a free-standing (001) film of 2 cation layers cut from monoclinic (P21/c) Hf0.5Zr0.5O2, Hf and Zr in alternate planes, bare
functional: r2SCAN+rVV10
remark: not checked against measurements; it may have no barrier to the lower form; only metastable
mean bond length of O bound to 2 cations (at the face with the lower vacuum level): 2.01 Å
mean Bader charge of O bound to 2 cations (at the face with the lower vacuum level): -1.23 e
mean bond length of O bound to 3 cations (at the face with the lower vacuum level): 2.15 Å
mean Bader charge of O bound to 3 cations (at the face with the lower vacuum level): -1.34 e
mean bond length of O bound to 4 cations (at the face with the lower vacuum level): 2.21 Å
mean Bader charge of O bound to 4 cations (at the face with the lower vacuum level): -1.35 e